First-principles data

formula & symmetry & method & calculated band gap [eV] \\
\hline
CaMgW2O8 & I-4 & SOGGA & 3.46 \\